Simulation summary

* am-HfO$_{2}$ with a surface F concentration of 6.7 at./nm², Si atom (bonded to 4 Cl) of intact adsorbed SiCl4, θ = 0.84 nm⁻²: r2SCAN ΔSCF on r2SCAN+rVV10 geometries (remark: not checked against measurements; one small patch, and a learned potential made the glass; the surface is metastable, as it has a lower form; at best metastable, as a reacted form is lower) Si 2p3/2 binding energy shift relative to Si bonded to 4 Cl in gas-phase SiCl$_{4}$ -0.14 eV, initial-state contribution to the Si 2p3/2 core-level shift relative to Si bonded to 4 Cl in gas-phase SiCl$_{4}$ 0.89 eV, final-state relaxation contribution to the Si 2p3/2 chemical shift from silicon bonded to 4 chlorine atoms in the free SiCl$_{4}$ molecule -1.03 eV
* trimethylsilylated α-cristobalite SiO$_{2}$(101) (2.4 OSiMe3/nm², 2.4 OH/nm²), Si atom (in Cl2Si; bonded to 2 Cl, and to C and Si of the surface) of reacted SiCl2 (turned into CH3Cl2Si (with CH3 from the slab, on Si)), θ = 0.61 nm⁻²: r2SCAN ΔSCF on r2SCAN+rVV10 geometries (remark: not checked against measurements; one of several forms of this termination; other products may be lower) Si 2p3/2 binding energy shift relative to Si bonded to 2 Cl in gas-phase SiCl$_{2}$ -2.79 eV, initial-state contribution to the Si 2p3/2 core-level shift relative to Si bonded to 2 Cl in gas-phase SiCl$_{2}$ -1.25 eV, final-state relaxation contribution to the Si 2p3/2 chemical shift from silicon bonded to 2 chlorine atoms in the free SiCl$_{2}$ molecule -1.54 eV
* bare Cu(111), Si atom (bonded to 3 F, and to Cu of the surface) of intact adsorbed SiF3, coverage 1.14 per nm²: PBEsol ΔSCF on r2SCAN+rVV10 geometries (remark: not checked against measurements) work-function-corrected Si 2p3/2 binding energy shift vs. Si with 4 bonded H neighbours in SiH$_{4}$ vapour (Φ of the adsorbate-free surface added) -0.56 eV
* Si(100)-(2×1), with one F on each dimer atom, Si atom (in H8NSi3; bonded to 3 H and N; one of 2 alike) of reacted trisilylamine (split into FH8NSi3 (with F from the slab, with no bond to the surface) and H (on Si)), coverage 0.85 per nm²: HSE06 ΔSCF on r2SCAN+rVV10 geometries (remark: not checked against measurements; other products may be lower) Si 2p3/2 XPS chemical shift vs. the Si atom bonded to 3 H and N in the free SiH$_{3}$(NSi$_{2}$H$_{6}$) molecule -0.27 eV
* clean Mo(110), Si atom (bonded to C and 3 Cl) of intact adsorbed SiMeCl3, θ = 0.89 nm⁻²: r2SCAN ΔSCF on r2SCAN+rVV10 geometries (remark: not checked against measurements; at best metastable, as a reacted form is lower) core-level Si 2p3/2 binding-energy shift (relative to Si bonded to C and 3 Cl in gaseous SiMeCl3, after adding the adsorbate-free surface's work function) -1.48 eV, initial-state part of the Si 2p3/2 shift (relative to Si bonded to C and 3 Cl in gaseous SiMeCl3, after adding the adsorbate-free surface's work function) 1.21 eV, final-state (screening) part of the Si 2p3/2 shift (relative to Si bonded to C and 3 Cl in gaseous SiMeCl3, after adding the adsorbate-free surface's work function) -2.69 eV
* bare C54-TiSi2(001), Si atom (bonded to 2 F, and to 2 Si of the surface) of intact adsorbed SiF2, coverage 0.64 per nm²: PBEsol ΔSCF on r2SCAN+rVV10 geometries (remark: not checked against measurements; the thin slab distorts; the surface is metastable, as it has a lower form; a bond of the surface opens) work-function-corrected Si 2p3/2 binding energy shift vs. Si with 2 bonded F neighbours in SiF$_{2}$ vapour (Φ of the adsorbate-free surface added) -5.58 eV
* bare (010) surface of NiSi (space group Pnma, b < a and b < c), Si atom (in C3H10NSi; bonded to N and 3 C) of reacted SiMe3(NHSiMe3) (split into C3H9Si (on Si) and C3H10NSi (on Si)), θ = 0.44 nm⁻²: PBEsol ΔSCF on r2SCAN+rVV10 geometries (remark: not checked against measurements; the thin slab distorts; the surface is metastable, as it has a lower form; other products may be lower) core-level Si 2p3/2 binding-energy shift (relative to Si bonded to N and 3 C in gaseous SiMe3(NHSiMe3), after adding the adsorbate-free surface's work function) -0.76 eV
* AlN(0001), with OH on three in four of the top Al atoms and H2O on the rest, Si atom (bonded to 2 H and 2 Cl, and to O of the surface) of intact adsorbed SiH2Cl2, coverage 1.00 per nm²: r2SCAN ΔSCF on r2SCAN+rVV10 geometries (remark: not checked against measurements; the slab has an unscreened polarization field; the surface is metastable, as it has a lower form; at best metastable, as a reacted form is lower; a bond of the surface opens) Si 2p3/2 core-level shift (CLS) referenced to Si with 2 H and 2 Cl neighbors in the free SiH$_{2}$Cl$_{2}$ molecule -2.47 eV, Si 2p3/2 core-level shift excluding final-state screening (vs. Si coordinated to 2 H and 2 Cl in SiH$_{2}$Cl$_{2}$ gas) -1.16 eV, final-state term of ΔE$_{B}$(Si 2p3/2) relative to Si coordinated to 2 H and 2 Cl in gaseous SiH$_{2}$Cl$_{2}$ -1.31 eV
* Ru(0001), with a quarter layer of O in hcp hollows (2×2), Si atom (in Cl3Si; bonded to 3 Cl, and to 2 Ru of the surface) of the adsorbed product of the step Si2Cl6 → SiCl3* + SiCl3* (SiCl3 = trichlorosilyl), coverage 0.99 per nm²: RPBE ΔSCF on r2SCAN+rVV10 geometries (remark: not checked against measurements; the product may have lower forms) Si 2p3/2 CLS (reference: Si bonded to 3 Cl and Si in Si$_{2}$Cl$_{6}$ gas, adsorbate-free surface WF added) -2.36 eV
* bare Al(111), Si atom (bonded to 4 O) of intact adsorbed Si(OEt)4, coverage 0.91 per nm²: r2SCAN ΔSCF on r2SCAN+rVV10 geometries (remark: not checked against measurements; the hole is probably overscreened in this small cell) core-level Si 2p3/2 binding-energy shift (relative to Si bonded to 4 O in gaseous Si(OEt)4, after adding the adsorbate-free surface's work function) 0.36 eV, final-state (screening) part of the Si 2p3/2 shift (relative to Si bonded to 4 O in gaseous Si(OEt)4, after adding the adsorbate-free surface's work function) -1.67 eV
* bare monoclinic-phase ZrO$_{2}$ (-111) substrate, Si atom (bonded to 3 H and N, and to O of the surface) of intact adsorbed trisilylamine, θ = 0.75 nm⁻²: HSE06 ΔSCF on r2SCAN+rVV10 geometries (remark: not checked against measurements; at best metastable, as a reacted form is lower) Si 2p3/2 XPS chemical shift vs. the Si atom bonded to 3 H and N in the free SiH$_{3}$(NSi$_{2}$H$_{6}$) molecule -1.39 eV
* bare (101) surface of anatase TiO$_{2}$, Si atom (in H2ISi; bonded to 2 H and I, and to O of the surface) of reacted SiH2I2 (split into H2ISi (on O and Ti) and I (on Ti)), θ = 0.86 nm⁻²: r2SCAN ΔSCF on r2SCAN+rVV10 geometries (remark: not checked against measurements; other products may be lower) Si 2p3/2 core-level shift (CLS) referenced to Si with 2 H and 2 I neighbors in the free SiH$_{2}$I$_{2}$ molecule -0.98 eV, Si 2p3/2 core-level shift excluding final-state screening (vs. Si coordinated to 2 H and 2 I in SiH$_{2}$I$_{2}$ gas) 0.03 eV, final-state term of ΔE$_{B}$(Si 2p3/2) relative to Si coordinated to 2 H and 2 I in gaseous SiH$_{2}$I$_{2}$ -1.01 eV
* bare hexagonal La$_{2}$O$_{3}$(0001) surface, Si atom (in Cl3Si; bonded to 3 Cl, and to O of the surface) of reacted SiCl4 (split into Cl3Si (on La and O) and Cl (on La)), θ = 0.83 nm⁻²: PBEsol ΔSCF on r2SCAN+rVV10 geometries (remark: not checked against measurements; other products may be lower; a little less sure, as it converged slowly) Si 2p3/2 binding energy shift relative to Si bonded to 4 Cl in gas-phase SiCl$_{4}$ -2.05 eV
* bare, unpassivated (100) TiN, Si atom (in SiH3; bonded to 3 H, and to N of the surface) of the adsorbed product of the step SiH3(NSi2H6) → SiH3* + NSi2H6*, θ = 0.86 nm⁻²: RPBE ΔSCF on r2SCAN+rVV10 geometries (remark: not checked against measurements; the program warned about the relaxation's electronic state; the product may have lower forms) ΔBE(Si 2p3/2) vs. Si bonded to 3 H and N in SiH$_{3}$(NSi$_{2}$H$_{6}$)(g) (adsorbate-free surface work function added) -2.79 eV
* GaN(0001), with OH on three in four of the top Ga atoms and H2O on the rest, Si atom (in Cl5Si2; bonded to 3 Cl and Si) of the adsorbed product of the step O-H* + Si2Cl6 → O-Si(SiCl3)Cl2* + HCl (SiCl3 = trichlorosilyl), coverage 0.95 per nm²: PBEsol ΔSCF on r2SCAN+rVV10 geometries (remark: not checked against measurements; the slab has an unscreened polarization field; the surface is metastable, as it has a lower form; the product may have lower forms) BE(Si 2p3/2) − BE(Si 2p3/2, Si bonded to 3 Cl and Si in Si$_{2}$Cl$_{6}$ gas) -1.72 eV
* gaseous trichloro(methyl)silane (SiMeCl3), Si atom (bonded to C and 3 Cl), single molecule in vacuum: CCSD(T) with a fixed core hole on r2SCAN+rVV10 geometries Si 2p3/2 binding energy shift relative to Si bonded to 4 H in gas-phase SiH$_{4}$ 1.97 eV
* bare Co(0001), Si atom (bonded to 2 H, and to 3 Co of the surface; one of 2 alike) of intact adsorbed Si2H6, coverage 1.19 per nm²: r2SCAN ΔSCF on r2SCAN+rVV10 geometries (remark: not checked against measurements; partly dissociated, with a bond stretched by over 18%; at best metastable, as a reacted form is lower) Si 2p3/2 CLS (reference: Si bonded to 3 H and Si in Si$_{2}$H$_{6}$ gas, adsorbate-free surface WF added) -1.75 eV, ΔBE_initial(Si 2p3/2) vs Si bonded to 3 H and Si in gas-phase Si$_{2}$H$_{6}$ (adsorbate-free surface WF added) 1.44 eV, screening contribution to the Si 2p3/2 binding energy shift with respect to Si bound to 3 H and Si in gaseous Si$_{2}$H$_{6}$ (adsorbate-free surface work function added) -3.19 eV
* gaseous silylene (SiH2), Si atom (bonded to 2 H), single molecule in vacuum: CCSD(T) with a fixed core hole on r2SCAN+rVV10 geometries Si 2p3/2 binding energy shift relative to Si bonded to 4 H in gas-phase SiH$_{4}$ 0.87 eV
* bare β-Si3N4(0001), Si atom (in C6H17N2Si; bonded to 2 C and 2 N, and to N of the surface) of reacted SiMe2(NMe2)2 (split into C6H17N2Si (on N and Si) and H (on N)), coverage 0.67 per nm²: r2SCAN ΔSCF on r2SCAN+rVV10 geometries (remark: not checked against measurements; the surface is metastable, as it has a lower form; other products may be lower) ΔE$_{b}$(Si 2p3/2) vs. gas-phase (CH3)2Si[N(CH3)2]2 (Si bonded to 2 N and 2 C) 1.65 eV, initial-state part of the Si 2p3/2 shift (relative to Si bonded to 2 N and 2 C in gaseous SiMe2(NMe2)2) 3.21 eV, final-state (screening) part of the Si 2p3/2 shift (relative to Si bonded to 2 N and 2 C in gaseous SiMe2(NMe2)2) -1.56 eV
* clean Ta(110), Si atom (in SiH; bonded to H, and to 4 Ta of the surface) of the adsorbed product of the step SiH3* → SiH2* + H* (earlier: SiH4 dissociates at its bond to H), θ = 0.81 nm⁻²: RPBE ΔSCF on r2SCAN+rVV10 geometries (remark: not checked against measurements; the product may have lower forms) work-function-corrected Si 2p3/2 binding energy shift vs. Si with 4 bonded H neighbours in SiH$_{4}$ vapour (Φ of the adsorbate-free surface added) -3.58 eV
* clean Pd(111), Si atom (in C3H9Si; bonded to 3 C, and to Pd of the surface) of reacted SiHMe3 (split into C3H9Si (on Pd) and H (on Pd)), θ = 0.95 nm⁻²: PBEsol ΔSCF on r2SCAN+rVV10 geometries (remark: not checked against measurements; other products may be lower) core-level Si 2p3/2 binding-energy shift (relative to Si bonded to H and 3 C in gaseous SiHMe3, after adding the adsorbate-free surface's work function) -1.41 eV